Calculated properties

compound & space group & case & theory & remark & Fermi contact hyperfine coupling a_iso of ¹⁷O [MHz] & electron–nuclear dipolar coupling constant T for ¹⁷O (A∥ = A_iso + 2T) [MHz] \\
\hline
wurtzite zinc(II) oxide & P6_3mc & technetium at the zinc position, charge +3, spin 1, about C3v symmetry, nucleus: O with 1 Tc at 1.98 Å and 3 Zn at 2.09 Å, 1.98 Å from the atom with the most spin & r²SCAN on HSE06 geometries & in a test radical the isotropic part was over 25% off the all-electron value & -8.62 & 4.61 \\
baddeleyite (zirconia) & - & gallium-tantalum pair (Ga_Zr–Ta_Zr), charge -1, spin 1/2, about C1 symmetry, nucleus: O with 1 Ga at 2.07 Å, 2 Zr at 2.17 to 2.42 Å and 1 Ta at 2.22 Å, 2.22 Å from the atom with the most spin & r²SCAN on HSE06 geometries & in a test radical the isotropic part was over 25% off the all-electron value & -3.25 & -2.96 \\